1. Al2GaP2As (space group P3m1, No. 156): MACE-MPA-0+D3(BJ) (machine-learned potential) volume 21.0 Å³ per atom
2. Pb3GeSn2 (space group P3m1, No. 156): DFT (PBEsol) density of states within about 0.4 eV of the Fermi level 0.231 states/eV per atom
3. ordered Ge0.5Si4.5C (space group Cm, No. 8), Al_Si (site 4 of 9), substitution level 1/18: r2SCAN+SOC density of states within about 0.4 eV of the Fermi level 0.115 states/eV per atom
4. tetragonal barium metaplumbate: DFT (PBEsol) (remark: doubtful: the gap is so narrow that the bands may be crossed or inverted) calculated band gap 0.08 eV
5. MgSn5O6 (space group Pmm2, No. 25), 2D sheet, thickness 1 layer: HSE06@PBE (remark: doubtful) ionization energy 5.65 eV
6. SnSi2 (space group I4_1/amd, No. 141): HSEsol calculated band gap 0.62 eV
7. ordered W0.5Mo0.5O3 (space group P4cc, No. 103), Ta_W, substitution level 1/4: RPBE (remark: doubtful) net spin moment of the cell 0.468 μB, largest spin moment on one atom 0.049 μB
8. ordered Mg0.75Zn0.25Te (space group P-43m, No. 215): DFT (PBE) electron effective mass 0.16 electron masses
9. (010)-oriented silica surface (space group Pna2_1, No. 33), 7.1 Å thick film: r2SCAN meta-GGA ionization energy 8.23 eV; vs lab value: SiO2 (amorphous): ionisation energy 9.4 eV
10. ordered In0.5Ga0.5AlO3 (space group R3, No. 146), Cd_In, substitution level 1/4: PBE+D3 net spin moment of the cell 1 μB, largest spin moment on one atom 0.122 μB
11. (100)-oriented PtNiGe2 surface (space group Pmn2_1, No. 31), 7.2 Å thick film: DFT (PBEsol) surface energy 1.52 J/m²
12. iron diantimonide (space group I4/mcm, No. 140), Zn_Fe, substitution level 1/8: DFT (PBEsol) lattice constant a 6.377 Å, lattice constant c 5.710 Å, mean distance from the doped site to its 10 nearest neighbours 2.846 Å, change in volume per atom 3.864 %
13. (010)-oriented Ge3Si6C surface (space group Cm, No. 8), 3.8 Å thick film: DFT (PBE) calculated band gap 0.73 eV
14. γ-gallium selenide (space group R3m, No. 160), Se_i^{0}, selenium-rich, 28 atoms/cell: PBE+D3 (remark: doubtful: it includes the strain energy of another functional's geometry) formation energy 1.07 eV
15. BaMn2P2, (101) thin film, thickness ≈ 7 Å: DFT (PBE) magnetic moment 0.85 μB per atom
16. SrPbTi2O6 (space group Amm2, No. 38), O_i^{0}, 30-atom cell, μi = μi(pure element): DFT (PBE) (remark: doubtful: it includes the strain energy of another functional's geometry) formation energy 1.91 eV